DFT results

hexagonal lanthana in P-3m1, Zr at the La position (Zr$_\text{La}$), net spin 0 μB at charge +1 and 1 μB at charge 0, in a metastable form at charge +1
functional: HISS
remark: this method missed its lab check
transition level ε(1+/0) measured from the VBM: 5.40 eV
transition level ε(1+/0) measured down from the CBM: 0.49 eV

β-gallium(III) oxide in C2/m, Li at the Ga position (Li$_\text{Ga}$), on the Ga site with 4 O neighbours at a mean 1.84 Å, net spin 3 μB at charge +1 and 2 μB at charge 0, in a metastable form at charge 0
functional: DFT (r2SCAN)
remark: the spin is unsure; this method missed its lab check
transition level ε(1+/0) measured from the VBM: 0.25 eV
transition level ε(1+/0) measured down from the CBM: 2.77 eV

free-standing 2H-MoS$_2$ monolayer with I at the S site
functional: r2SCAN+rVV10
remark: such values missed their lab check
transition level ε(1+/0) measured from the VBM: 1.07 eV
transition level ε(1+/0) measured down from the CBM: 0.69 eV
(+1/0) charge transition level relative to the vacuum level: -5.09 eV
transition level ε(0/1-) measured from the VBM: 1.93 eV
transition level ε(0/1-) measured down from the CBM: -0.16 eV
(0/-1) charge transition level relative to the vacuum level: -4.23 eV

2H-tungsten disulphide, C at the W position (C$_\text{W}$)
functional: r2SCAN+rVV10 with HSE06 band edges
transition level ε(0/1-) measured from the VBM: 0.68 eV
transition level ε(0/1-) measured down from the CBM: 0.91 eV

sinoite (disilicon dinitride oxide), W at the Si position (W$_\text{Si}$)
functional: r2SCAN with HSE06 band edges
remark: spin-orbit coupling matters here, and is left out; less sure for a partly filled d or f shell; an unsure finite-size correction; the host's gap may be too narrow
transition level ε(2-/3-) measured from the VBM: 5.64 eV
transition level ε(2-/3-) measured down from the CBM: 0.98 eV

N_O defect in a-In-Zn-O (In/Zn = 2/1), at an O site originally bonded to Zn at 1.94 Å, Zn at 2.03 Å, In at 2.19 Å, In at 2.20 Å
functional: HSE06 (relaxed in HSE06)
remark: a learned potential made the glass; not checked against measurements, and a related check on crystals missed; one site in one model; the glass itself moved as HSE06 relaxed it
transition level ε(1+/1-) measured from the VBM: 1.44 eV

β-silicon nitride, Si–vacancy defect pair (Si$_\text{N}$–V$_\text{N}$), on the N site with 3 Si neighbours at a mean 1.73 Å and the N site with 3 Si neighbours at a mean 1.74 Å, net spin 0 μB at charge +2 and 1 μB at charge +1, in a metastable form at charge +1
functional: DFT (r2SCAN)
remark: this method missed its lab check
transition level ε(2+/1+) measured from the VBM: 2.15 eV
transition level ε(2+/1+) measured down from the CBM: 2.83 eV

zinc-blende GeSi in F-43m, B interstitial defect (B$_\text{i}$), an ordered alloy, net spin 1 μB at charge 0 and 0 μB at charge -1, in a metastable form at charge 0
functional: DFT (r2SCAN)
remark: one charge is never the lowest (negative U); this method missed its lab check
transition level ε(0/1-) measured from the VBM: 0.28 eV
transition level ε(0/1-) measured down from the CBM: 0.49 eV

HfZrO4 in Pc, Mg on Hf's site, net spin 1 μB at charge -1 and 0 μB at charge -2
functional: DD-r2SCAN
remark: one charge is never the lowest (negative U)
transition level ε(1-/2-) measured from the VBM: 1.52 eV
transition level ε(1-/2-) measured down from the CBM: 4.81 eV

monoclinic HfO2 in P21/c, N on O's site, on the O site with 3 Hf neighbours at a mean 2.08 Å, net spin 1 μB at charge +2 and 0 μB at charge +1, in a metastable form at charge +1
functional: hybrid DFT (HSE06)
remark: it has rearranged away from the named sites; one charge is never the lowest (negative U)
transition level ε(2+/1+) measured from the VBM: 2.07 eV
transition level ε(2+/1+) measured down from the CBM: 3.65 eV

S-substitutional P in freestanding ML 1T-SnS$_2$
functional: hybrid DFT (HSE06)
remark: the defect holds the carrier little better than the perfect sheet does; such values missed their lab check
transition level ε(2+/1+) measured from the VBM: 0.02 eV
transition level ε(2+/1+) measured down from the CBM: 2.50 eV
(+2/+1) charge transition level relative to the vacuum level: -7.42 eV

Pt-substitutional Ta in freestanding ML 1T-PtSe$_2$
functional: r2SCAN+rVV10+SOC
remark: such values missed their lab check
transition level ε(1+/0) measured from the VBM: 0.67 eV
transition level ε(1+/0) measured down from the CBM: 0.73 eV
(+1/0) charge transition level relative to the vacuum level: -5.09 eV
transition level ε(0/1-) measured from the VBM: 1.51 eV
transition level ε(0/1-) measured down from the CBM: -0.11 eV
(0/-1) charge transition level relative to the vacuum level: -4.24 eV

cubic STO, Co at the Ti position (Co$_\text{Ti}$)
functional: hybrid DFT (HSE06)
remark: less sure for a partly filled d or f shell; a charge may not be stable; the host's gap is unsure; this method missed its lab check
transition level ε(2+/1+) measured from the VBM: 0.45 eV
transition level ε(2+/1+) measured down from the CBM: 2.88 eV
transition level ε(1+/0) measured from the VBM: 0.48 eV
transition level ε(1+/0) measured down from the CBM: 2.85 eV
transition level ε(0/1-) measured from the VBM: 0.64 eV
transition level ε(0/1-) measured down from the CBM: 2.69 eV

B1 magnesia, Bi at the Mg position (Bi$_\text{Mg}$)
functional: DD-RSH-CAM
remark: spin-orbit coupling matters here, and is left out; a charge may not be stable; the host's gap may be too wide
transition level ε(3+/2+) measured from the VBM: 3.05 eV
transition level ε(3+/2+) measured down from the CBM: 5.48 eV
transition level ε(2+/1+) measured from the VBM: 3.09 eV
transition level ε(2+/1+) measured down from the CBM: 5.44 eV
transition level ε(1+/0) measured from the VBM: 7.33 eV
transition level ε(1+/0) measured down from the CBM: 1.20 eV

IGZO (InGaZnO$_4$) in P2/m, vacancy–H defect pair (V$_\text{Ga}$–H$_\text{i}$), with its cations ordered, net spin 0 μB at charge 0 and 1 μB at charge -1, in a metastable form at charge 0
functional: DD-r2SCAN
remark: one charge is never the lowest (negative U); a lower electronic state was found
transition level ε(0/1-) measured from the VBM: 0.02 eV
transition level ε(0/1-) measured down from the CBM: 4.07 eV

N on O's site in amorphous In-Ga-Zn oxide (In:Ga:Zn = 4:2:3), at an O site originally bonded to In at 2.05 Å, In at 2.10 Å, In at 2.11 Å
functional: hybrid DFT (HSE06)
remark: a learned potential made the glass; not checked against measurements, and a related check on crystals missed; one site in one model
transition level ε(1+/1-) measured from the VBM: 1.74 eV